DFT-PBE run on ordered SnS0.5Se0.5 (P4/mmm), uniaxial [100] strain of +1.6%, laterally clamped finished: min. optical phonon freq. at Γ (imag. as negative) = -102.4 cm^-1
DFT-PBEsol run on ordered Hf0.5Ti0.5O2 (I-4m2), -1% isotropic strain within the (001) plane finished: min. optical phonon freq. at Γ (imag. as negative) = -29.87 cm^-1, mean electronic dielectric constant ε_∞ = 5.382, mean long-wavelength refractive index = 2.320, n_e − n_o = -0.144; vs measured: Hf0.5Ti0.5O2 (orthorhombic, Pbcn): refractive index 2.2 (film, at 550 nm, annealed, XPS Hf:Ti 0.38:0.62)
DFT-PBEsol run on ordered Ga0.5Al0.5As0.5Sb0.5 (R3m), strained +4.5% in shear between [1-100] and [11-20] finished: min. optical phonon freq. at Γ (imag. as negative) = 50.46 cm^-1
DFT-PBEsol run on ordered Hf0.25Zr0.5Ti0.25O2 (I-42m), -2% isotropic strain within the (110) plane finished: min. optical phonon freq. at Γ (imag. as negative) = 74.94 cm^-1
PET-OMat-S (machine-learned potential) run on ZrGa2-type Al2Ti, uniaxial [100] strain of +2.4%, laterally clamped finished: min. optical phonon freq. at Γ (imag. as negative) = 199.7 cm^-1
PET-MAD-S 1.6 (machine-learned potential) run on Ag2Si2Sr (I4/mmm), +2% isotropic strain within the (001) plane finished: min. optical phonon freq. at Γ (imag. as negative) = 80.08 cm^-1
DFT-PBE run on Li2TiWO6 (R3) finished: min. optical phonon freq. at Γ (imag. as negative) = 149.0 cm^-1
PET-OMAD-S (machine-learned potential) run on lithium-intercalated graphite (C6Li), +1.5% isotropic strain within the (0001) plane finished: min. optical phonon freq. at Γ (imag. as negative) = 332.8 cm^-1
GFN1-xTB (tight binding) run on SnSi2 (I-4m2), -1.6% biaxial strain in the (110) plane finished: min. optical phonon freq. at Γ (imag. as negative) = 25.91 cm^-1
PET-OMat-S (machine-learned potential) run on AsSbSeTe2, freestanding sheet, at the lattice parameters of ScSbSeTe2 finished: min. optical phonon freq. at Γ (imag. as negative) = 37.54 cm^-1
PET-OMat-S (machine-learned potential) run on Sn3P4 (P63/m) finished: min. optical phonon freq. at Γ (imag. as negative) = -112.8 cm^-1
DFT (LDA) run on ordered AlAs0.5Sb0.5 (P3m1) finished: min. optical phonon freq. at Γ (imag. as negative) = 56.86 cm^-1